| Compound | Symmetry | System | Theory | Remark | Result |
|---|---|---|---|---|---|
| TaCu3 | P4/mmm | - | PBEsol | - | ρ 11.59 g/cc; ⟨d_NN⟩ 2.624 Å; unit cell dimension a 3.711 Å; c 3.867 Å; average Ta-site bond length (12 nearest neighbors) 2.661 Å |
| SnSiO4 | Cmmm | +2% uniaxial strain along [001], other dimensions held | PBEsol | - | energy relative to the unstrained structure 5.539 meV/atom; axial stress under uniaxial loading (tensile positive) 9.140 GPa |
| La2InGe | P4/mmm | - | r2SCAN | - | ab-plane ρ × λ 17.91 10⁻¹⁶ Ω m²; c-axis resistivity–mean free path product 19.06 10⁻¹⁶ Ω m² |
| Ba2LaTaO6 | R-3 | +2.4% uniaxial strain along [1-100] | PBEsol | - | cell volume per atom 16 A^3/atom |
| CdZn₃Hg₂S₅Se | Cm | - | r²SCANh+SOC | - | cell volume per atom 23 A^3/atom |
| Fr₄SeS₅ | Cm | - | rMS-RPBEl | - | cell volume per atom 43 A^3/atom |
| Rb2AcLaSe4 | P2/m | - | PBEsol | - | directionally averaged hole effective mass (harmonic mean) 0.585 m0; G_H 18.91 GPa; E_VRH 47.66 GPa; Poisson's ratio from the Hill-averaged bulk and shear moduli 0.260; speed of sound (longitudinal, polycrystalline) 3.355 km/s |
| RbCeS₂ | R3̄m | - | PBEsol+SOC | - | magnetic moment 0.2 μB/atom |
| Mn₃Pb | Fm3̄m | fixed Mn₃Ge cell | HSE06 | - | magnetic moment 3.0 μB/atom |
| ZnPb3S4 | C2/m | - | HSE06 | doubtful: it relaxed to a cell whose proportions differ from the given one's by over 8% | calculated minimum direct band gap 1.736 eV; directionally averaged hole effective mass (harmonic mean) 0.297 m0; G_H 16.84 GPa; E_VRH 41.18 GPa; Poisson's ratio from the Hill-averaged bulk and shear moduli 0.222; speed of sound (longitudinal, polycrystalline) 2.694 km/s |
| wolframite-type magnesium molybdate | - | at a pressure of 4 GPa | r2SCAN | - | unit cell dimension a 4.648 Å; cell length b 5.640 Å; c 4.851 Å; ρ 4.812 g/cc; ⟨d_NN⟩ 1.848 Å; shortest bond length from Mo to its first coordination sphere 1.773 Å |
| SrMgSn3 | I-4m2 | - | HSE12 | - | calculated bandgap 0.0 eV |
| Cd₃Te₂Cl₂ | I2₁3 | fixed Hg₃Te₂Cl₂ cell | r2SCAN | - | calculated minimum direct band gap 2.101 eV |
| LiInSSe | I212121 | - | PBEsol | - | static relative permittivity 9 |
| TiPtHg | P4/nmm | - | HSE06 | - | lowest optical-branch frequency at the BZ center (negative for an imaginary mode) 45.75 cm-1 |
| LiO₂Cl | Cmcm | at a pressure of 1 GPa | LDA | - | lowest optical-branch frequency at the BZ center (negative for an imaginary mode) 62.72 cm-1 |